Crystal & Space group & Theory & Cell volume per atom [A^3/atom] \\
\hline
As2BaCu & R-3m & HSE06 & 24.1 \\